Simulation summary

Within rVV10, a sheet of Bi3InSb2Te9 in Cm (1 layer) (remark: doubtful) is found to have an effective mass of electrons of 0.17 m_e.
Within DFT-LDA, a sheet of OsOCl2 in Immm (3 layers) (remark: doubtful) is found to have a workfunction of 5.21 eV.
the Hf2Te(100) surface in C2/m (7.5 Å thick layer) was studied in DFT (r2SCAN), where its electronic DOS in a window of about ±0.2 eV centered on the Fermi energy equals 0.763 states/eV per atom.
Within HISS, the (10-10) surface of Ca6AuSb2 in P-62m (7.1 Å film) is found to have a workfunction of 2.89 eV.
Within HSE12s, the Nb4TiGe3(101) surface in I4/mcm (11.2 Å thick layer) (remark: doubtful: it includes the strain energy of another functional's geometry) is found to have an E_surf of 2.02 J/m2.
IrRu5Ti6 in Immm was studied in MACE-MPA-0 (machine-learned potential), where its Hill shear modulus equals 87.07 GPa, its polycrystalline Young's modulus (Hill) equals 231.6 GPa, its νH equals 0.330, its longitudinal sound speed in the polycrystalline material equals 6.066 km/s, its aggregate shear-wave velocity VS equals 3.055 km/s and its ΘD (elastic) equals 417.2 K.
MgCN2 in R-3m was studied in r2SCAN+SOC, where its calculated largest energy gap near the Fermi level equals 4.285 eV and its calculated energy separation between the highest filled and lowest empty states equals 4.285 eV.
In2Sb4Te9 in Cm was studied in r2SCAN+D3(BJ), where its volume per atom equals 32.4 Å³ per atom.
Within DFT (r2SCAN), A15 triniobium germanide is found to have an electronic DOS in a window of about ±0.4 eV centered on the Fermi energy of 1.033 states/eV per atom.
Within HSEsol, the InBN2(110) surface in I-42d (7.9 Å thick layer) is found to have an ionization potential of 5.60 eV.
the ZnHg2Cd2S5(100) surface in I-4m2 (8.1 Å thick layer) was studied in DFT (PBEsol), where its EA equals 4.54 eV.
Zn substituting for Ag in RbK2Ag3Sb2 in R-3m (1 in 12) was studied in DFT (r2SCAN), where its a equals 6.217 Å, its c-axis length equals 22.84 Å, its ⟨d⟩ from the doped site to its 2 NNs equals 2.571 Å and its ΔV_atom/V_atom equals -0.564 %.